Within r2SCAN, tetragonal YCo$_{2}$SiP [I4mm] is found to have a plasma frequency of 4.50 eV, a rms Fermi velocity of 5.17 ×10⁵ m/s, a resistivity times mean free path of 13.0 ×10⁻¹⁶ Ω m², a lowest plasma frequency of 3.90 eV, a highest plasma frequency of 5.50 eV and a resistivity times mean free path along best axis of 9.30 ×10⁻¹⁶ Ω m².
Within r2SCAN, Hf2TiZn5 [I4/mmm] is found to have a plasma frequency of 3.37 eV, a rms Fermi velocity of 4.43 ×10⁵ m/s, a resistivity times mean free path of 20.0 ×10⁻¹⁶ Ω m², a lowest plasma frequency of 2.28 eV, a highest plasma frequency of 3.79 eV and a resistivity times mean free path along best axis of 15.9 ×10⁻¹⁶ Ω m².
Within r2SCAN, cubic ScTaCoRu [F$\bar{4}$3m] is found to have a plasma frequency of 3.28 eV, a rms Fermi velocity of 4.49 ×10⁵ m/s, a resistivity times mean free path of 21.5 ×10⁻¹⁶ Ω m² and a spin polarisation of current of 70 %.
tetragonal CaPd$_{4}$Si$_{2}$ [P4$_{2}$/mnm] was studied in r2SCAN, where its plasma frequency equals 4.39 eV, its rms Fermi velocity equals 4.81 ×10⁵ m/s, its resistivity times mean free path equals 13.5 ×10⁻¹⁶ Ω m², its lowest plasma frequency equals 3.98 eV, its highest plasma frequency equals 5.10 eV and its resistivity times mean free path along best axis equals 11.9 ×10⁻¹⁶ Ω m².
hexagonal NdPdP [P6$_{3}$/mmc] was studied in r2SCAN, where its plasma frequency equals 2.73 eV, its rms Fermi velocity equals 4.48 ×10⁵ m/s, its resistivity times mean free path equals 34.5 ×10⁻¹⁶ Ω m², its lowest plasma frequency equals 1.47 eV, its highest plasma frequency equals 3.18 eV and its resistivity times mean free path along best axis equals 26.9 ×10⁻¹⁶ Ω m².
Within r2SCAN, trigonal HfTi$_{3}$C$_{2}$Sb$_{2}$ [P3m1] is found to have a plasma frequency of 4.69 eV, a rms Fermi velocity of 4.61 ×10⁵ m/s, a resistivity times mean free path of 10.8 ×10⁻¹⁶ Ω m², a lowest plasma frequency of 3.49 eV, a highest plasma frequency of 5.19 eV and a resistivity times mean free path along best axis of 8.76 ×10⁻¹⁶ Ω m².
orthorhombic Pd$_{8}$Bi$_{2}$P [Immm] was studied in r2SCAN, where its plasma frequency equals 4.08 eV, its rms Fermi velocity equals 5.44 ×10⁵ m/s, its resistivity times mean free path equals 16.9 ×10⁻¹⁶ Ω m², its lowest plasma frequency equals 2.49 eV, its highest plasma frequency equals 5.50 eV and its resistivity times mean free path along best axis equals 9.62 ×10⁻¹⁶ Ω m².
Within r2SCAN, hexagonal Y$_{2}$Sc$_{6}$Zr [P$\bar{6}$2m] is found to have a plasma frequency of 2.11 eV, a rms Fermi velocity of 1.91 ×10⁵ m/s, a resistivity times mean free path of 23.5 ×10⁻¹⁶ Ω m², a lowest plasma frequency of 1.50 eV, a highest plasma frequency of 2.97 eV and a resistivity times mean free path along best axis of 12.9 ×10⁻¹⁶ Ω m².
Within r2SCAN, monoclinic Ba$_{2}$Ag$_{2}$Zn [C2/m] is found to have a plasma frequency of 2.60 eV, a rms Fermi velocity of 3.67 ×10⁵ m/s, a resistivity times mean free path of 28.8 ×10⁻¹⁶ Ω m², a lowest plasma frequency of 2.03 eV, a highest plasma frequency of 2.90 eV and a resistivity times mean free path along best axis of 24.7 ×10⁻¹⁶ Ω m².
triclinic Pd$_{4}$Ag$_{7}$Au [P$\bar{1}$] was studied in r2SCAN, where its plasma frequency equals 5.69 eV, its rms Fermi velocity equals 8.34 ×10⁵ m/s, its resistivity times mean free path equals 13.3 ×10⁻¹⁶ Ω m², its lowest plasma frequency equals 5.29 eV, its highest plasma frequency equals 6.04 eV and its resistivity times mean free path along best axis equals 12.2 ×10⁻¹⁶ Ω m².
Within r2SCAN, orthorhombic HfNiGa$_{4}$ [Cmcm] is found to have a plasma frequency of 3.78 eV, a rms Fermi velocity of 5.11 ×10⁵ m/s, a resistivity times mean free path of 20.3 ×10⁻¹⁶ Ω m², a lowest plasma frequency of 3.34 eV, a highest plasma frequency of 4.00 eV and a resistivity times mean free path along best axis of 17.5 ×10⁻¹⁶ Ω m².
cubic NaPtCd$_{2}$ [Fm$\bar{3}$m] was studied in r2SCAN, where its plasma frequency equals 7.14 eV, its rms Fermi velocity equals 10.5 ×10⁵ m/s and its resistivity times mean free path equals 10.5 ×10⁻¹⁶ Ω m².
orthorhombic V$_{2}$Ru$_{3}$Pt$_{3}$ [Pmmm] was studied in r2SCAN, where its plasma frequency equals 4.76 eV, its rms Fermi velocity equals 5.03 ×10⁵ m/s, its resistivity times mean free path equals 11.5 ×10⁻¹⁶ Ω m², its lowest plasma frequency equals 3.86 eV, its highest plasma frequency equals 5.38 eV and its resistivity times mean free path along best axis equals 9.44 ×10⁻¹⁶ Ω m².
monoclinic Ag$_{5}$MnTe$_{6}$ [C2/m] was studied in r²SCAN+rVV10, where its plasma frequency equals 4.41 eV, its rms Fermi velocity equals 6.12 ×10⁵ m/s, its resistivity times mean free path equals 16.8 ×10⁻¹⁶ Ω m², its lowest plasma frequency equals 4.06 eV, its highest plasma frequency equals 4.85 eV and its resistivity times mean free path along best axis equals 14.3 ×10⁻¹⁶ Ω m².
monoclinic Ta$_{4}$Nb$_{2}$Sn$_{3}$C$_{3}$ [C2/c] was studied in r2SCAN, where its plasma frequency equals 4.96 eV, its rms Fermi velocity equals 6.37 ×10⁵ m/s, its resistivity times mean free path equals 13.5 ×10⁻¹⁶ Ω m², its lowest plasma frequency equals 3.56 eV, its highest plasma frequency equals 5.54 eV and its resistivity times mean free path along best axis equals 11.1 ×10⁻¹⁶ Ω m².
orthorhombic K$_{3}$(CO$_{3}$)$_{2}$ [Pnnm] was studied in r2SCAN, where its plasma frequency equals 0.52 eV, its rms Fermi velocity equals 0.43 ×10⁵ m/s, its resistivity times mean free path equals 85.3 ×10⁻¹⁶ Ω m², its lowest plasma frequency equals 0.27 eV, its highest plasma frequency equals 0.73 eV and its resistivity times mean free path along best axis equals 41.7 ×10⁻¹⁶ Ω m².
rhombohedral HfCu$_{2}$Au$_{2}$ [R$\bar{3}$m] was studied in r2SCAN, where its plasma frequency equals 5.84 eV, its rms Fermi velocity equals 6.74 ×10⁵ m/s, its resistivity times mean free path equals 10.3 ×10⁻¹⁶ Ω m², its lowest plasma frequency equals 5.09 eV, its highest plasma frequency equals 6.18 eV and its resistivity times mean free path along best axis equals 9.26 ×10⁻¹⁶ Ω m².
Within r2SCAN, tetragonal HfNb$_{5}$Mo$_{4}$ [P4/mmm] is found to have a plasma frequency of 5.76 eV, a rms Fermi velocity of 4.78 ×10⁵ m/s, a resistivity times mean free path of 7.94 ×10⁻¹⁶ Ω m², a lowest plasma frequency of 4.21 eV, a highest plasma frequency of 6.39 eV and a resistivity times mean free path along best axis of 6.32 ×10⁻¹⁶ Ω m².
Within r²SCAN+rVV10, monoclinic BaPdAuBi$_{2}$ [P2$_{1}$/m] is found to have a plasma frequency of 3.62 eV, a rms Fermi velocity of 5.73 ×10⁵ m/s, a resistivity times mean free path of 23.3 ×10⁻¹⁶ Ω m², a lowest plasma frequency of 2.65 eV, a highest plasma frequency of 4.18 eV and a resistivity times mean free path along best axis of 17.5 ×10⁻¹⁶ Ω m².
cubic Y$_{6}$MgTe$_{8}$ [Fm$\bar{3}$m] was studied in r²SCAN+rVV10, where its plasma frequency equals 3.92 eV, its rms Fermi velocity equals 7.77 ×10⁵ m/s and its resistivity times mean free path equals 25.5 ×10⁻¹⁶ Ω m².
Within r2SCAN, Mn₂YSi [R3m] is found to have a plasma frequency of 1.68 eV, a rms Fermi velocity of 2.11 ×10⁵ m/s, a resistivity times mean free path of 40.7 ×10⁻¹⁶ Ω m², a lowest plasma frequency of 1.05 eV, a highest plasma frequency of 1.92 eV and a resistivity times mean free path along best axis of 30.2 ×10⁻¹⁶ Ω m².
CaAg4Au8 [I4/mmm] was studied in r2SCAN, where its plasma frequency equals 5.41 eV, its rms Fermi velocity equals 9.27 ×10⁵ m/s, its resistivity times mean free path equals 16.5 ×10⁻¹⁶ Ω m², its lowest plasma frequency equals 5.39 eV, its highest plasma frequency equals 5.44 eV and its resistivity times mean free path along best axis equals 16.4 ×10⁻¹⁶ Ω m².
orthorhombic CaAgGa [Imm2] was studied in r2SCAN, where its plasma frequency equals 3.98 eV, its rms Fermi velocity equals 5.70 ×10⁵ m/s, its resistivity times mean free path equals 20.2 ×10⁻¹⁶ Ω m², its lowest plasma frequency equals 2.88 eV, its highest plasma frequency equals 4.89 eV and its resistivity times mean free path along best axis equals 15.1 ×10⁻¹⁶ Ω m².
Within r2SCAN, Ba2Au3Ge5 [Ibam] is found to have a plasma frequency of 3.54 eV, a rms Fermi velocity of 5.91 ×10⁵ m/s, a resistivity times mean free path of 25.7 ×10⁻¹⁶ Ω m², a lowest plasma frequency of 2.60 eV, a highest plasma frequency of 3.99 eV and a resistivity times mean free path along best axis of 19.8 ×10⁻¹⁶ Ω m².
tetragonal Hf$_{5}$Fe$_{4}$Pt [P4/mmm] was studied in r2SCAN, where its plasma frequency equals 3.46 eV, its rms Fermi velocity equals 4.12 ×10⁵ m/s, its resistivity times mean free path equals 18.6 ×10⁻¹⁶ Ω m², its lowest plasma frequency equals 3.06 eV, its highest plasma frequency equals 3.64 eV and its resistivity times mean free path along best axis equals 16.7 ×10⁻¹⁶ Ω m².
monoclinic Ag$_{5}$Zn$_{2}$Ga$_{12}$ [C2/m] was studied in r2SCAN, where its plasma frequency equals 4.70 eV, its rms Fermi velocity equals 7.39 ×10⁵ m/s, its resistivity times mean free path equals 17.5 ×10⁻¹⁶ Ω m², its lowest plasma frequency equals 3.91 eV, its highest plasma frequency equals 5.41 eV and its resistivity times mean free path along best axis equals 13.8 ×10⁻¹⁶ Ω m².
Within r2SCAN, cubic TaFeCoGa [F$\bar{4}$3m] is found to have a plasma frequency of 3.66 eV, a rms Fermi velocity of 4.88 ×10⁵ m/s and a resistivity times mean free path of 18.7 ×10⁻¹⁶ Ω m².
Within r2SCAN, CuAl2-type AgIn$_{2}$ is found to have a plasma frequency of 8.11 eV, a rms Fermi velocity of 12.4 ×10⁵ m/s, a resistivity times mean free path of 9.86 ×10⁻¹⁶ Ω m², a lowest plasma frequency of 7.91 eV, a highest plasma frequency of 8.22 eV and a resistivity times mean free path along best axis of 9.73 ×10⁻¹⁶ Ω m².
Within r²SCAN+rVV10, tetragonal Cs$_{3}$Au$_{2}$Br$_{7}$ [I4/mmm] is found to have a plasma frequency of 2.74 eV, a rms Fermi velocity of 8.62 ×10⁵ m/s, a resistivity times mean free path of 56.7 ×10⁻¹⁶ Ω m², a lowest plasma frequency of 0.19 eV, a highest plasma frequency of 3.35 eV and a resistivity times mean free path along best axis of 37.9 ×10⁻¹⁶ Ω m².
tetragonal LaNi$_{2}$RuB [P4/mmm] was studied in r2SCAN, where its plasma frequency equals 3.24 eV, its rms Fermi velocity equals 4.63 ×10⁵ m/s, its resistivity times mean free path equals 25.0 ×10⁻¹⁶ Ω m², its lowest plasma frequency equals 2.48 eV, its highest plasma frequency equals 4.38 eV and its resistivity times mean free path along best axis equals 13.7 ×10⁻¹⁶ Ω m².
Within r2SCAN, orthorhombic ZrRhIn$_{2}$ [Cmcm] is found to have a plasma frequency of 3.26 eV, a rms Fermi velocity of 5.55 ×10⁵ m/s, a resistivity times mean free path of 27.7 ×10⁻¹⁶ Ω m², a lowest plasma frequency of 2.12 eV, a highest plasma frequency of 4.13 eV and a resistivity times mean free path along best axis of 18.1 ×10⁻¹⁶ Ω m².
Within r2SCAN, Ba2PdPt2 [C2/c] is found to have a plasma frequency of 1.90 eV, a rms Fermi velocity of 3.52 ×10⁵ m/s, a resistivity times mean free path of 53.0 ×10⁻¹⁶ Ω m², a lowest plasma frequency of 1.37 eV, a highest plasma frequency of 2.26 eV and a resistivity times mean free path along best axis of 39.7 ×10⁻¹⁶ Ω m².